Calculated properties

Calculations on a film of hexagonal TaB2(0001) on hexagonal GaN(10-10) with r2SCAN+rVV10 (remark: this method failed a lab check: work of separation) yield a work of separation per unit area of 3.87 J/m^2.